Computed values

At the r²SCAN+rVV10 level, the etch step (*O)3SiCl + HF(g) → (*O)2SiClF + *OH (HF breaking the Si-O back bond) on a-SiO$_{2}$ (4.1 OH/nm²) (at the Si that starts bonded to O at 1.61, O at 1.63, O at 1.64 and Cl at 2.01 Å, whose 1.64 Å bond breaks, 1.45 nm² cell) (remark: this method missed its lab check on barriers; one patch of a glass that a learned potential made; one site of one small amorphous model; the surface is metastable, as it has a lower form) shows an activation barrier (from the adsorbed state) of 1.31 eV, a transition-state energy (relative to the separated reactants) of 0.64 eV and a reverse barrier of 1.93 eV. According to DFT-r2SCAN, Co at the Cu(111)/C-terminated 3C-SiC(-1-1-1) coincidence interface (one solute atom per 0.72 nm², matched at 13:9 surface cells, rotated by 13.9°, SiC strained by -1.4% and -1.4%) (remark: not checked against measurements; an idealized interface, with no sites tried inside the SiC; may not be fully relaxed; includes a transfer of charge that parted faces wouldn't have) has a free-surface segregation energy from a substitutional site in bulk Cu (negative if bound) (solute on the SiC fracture surface) of -0.28 eV. At the DFT-r2SCAN level, a freestanding 0.21 nm thick membrane with (0001) surface orientation, made of VSi$_{2}$ (space group P6$_{2}$22, No. 180) (1 atomic layer, 300 K, current along [11-20]) (remark: not checked against measurements; magnetic here, unlike the bulk, perhaps spuriously) shows a ballistic conductance per width (Fermi level shifted by -0.2 eV) of 4.04 G₀/nm, a ballistic conductance per width (Fermi level shifted by -0.1 eV) of 3.81 G₀/nm, a ballistic conductance per width (Fermi level shifted by +0.1 eV) of 4.02 G₀/nm and a ballistic conductance per width (Fermi level shifted by +0.2 eV) of 4.14 G₀/nm. At the LAK on r²SCAN geometries level, a Zn atom (bonded to 4 O at 1.92 to 2.03 Å) in amorphous InGaZnO4 of low density (5.53 g/cm³) (defect-free, quenched sample 4) (remark: such values missed their lab check; a learned potential made the glass; the sign means little, as η is near 1) shows a quadrupole coupling C_Q of ⁶⁷Zn of -13.1 MHz.